DFT results

At the LAK on r²SCAN geometries level, a Ga atom (bonded to 4 O; 3.34 Å from the defect) at interstitial H (charge +1; as a hydroxyl; nearest metals In at 2.6 Å, Zn at 2.7 Å, Zn at 2.7 Å, Zn at 2.7 Å and Ga at 3.3 Å) in InGaZnO4 in a low-density amorphous state at 5.24 g/cm³ (remark: such values missed their lab check; a learned potential made the glass) shows a quadrupole coupling C_Q of ⁷¹Ga of 13.8 MHz.
At the LAK on r²SCAN geometries level, a Ga atom (bonded to 5 O; 3.76 Å from the defect) at interstitial H (charge -1; as H on metal; nearest metals Ga at 1.6 Å, Ga at 2.6 Å, Ga at 3.1 Å, Ga at 3.2 Å and Ga at 3.3 Å) in amorphous indium gallium oxide with an atomic In:Ga ratio of 1:5 (remark: such values missed their lab check; a learned potential made the glass; usually not the lowest form at this charge) shows a quadrupole coupling C_Q of ⁷¹Ga of 18.6 MHz.
At the HSE06 on r²SCAN geometries level, a Ga atom (bonded to 4 O; 3.14 Å from the defect) at an O vacancy holding two H (charge +2; as one H on metal and a hydroxyl; the missing O was bonded to 3 Ga; nearest metals Ga at 1.6 Å, Ga at 2.0 Å, Ga at 2.7 Å, Ga at 3.4 Å and Ga at 3.4 Å) in amorphous Ga-Zn oxide (Ga:Zn = 2:1) (remark: such values missed their lab check; a learned potential made the glass; includes a lasting rearrangement of the glass) shows a quadrupole coupling C_Q of ⁷¹Ga of 15.6 MHz.
According to LAK on r²SCAN geometries, a Ga atom (bonded to 4 O; 3.94 Å from the defect) at interstitial H (charge +1; as a hydroxyl; nearest metals Ga at 2.5 Å, In at 2.5 Å, In at 2.6 Å, Ga at 2.7 Å and In at 2.8 Å) in amorphous 4:2:3 indium-gallium-zinc oxide (remark: such values missed their lab check; a learned potential made the glass) has a quadrupole coupling C_Q of ⁷¹Ga of 14.3 MHz.